Simulation summary

orthorhombic SnHfO₄ (No. 65) by rSCAN -> computed Eg 3.04 eV
TaNb4N5 (R-3m) by DFT-PBE -> mean atomic volume 10.8 Å³/atom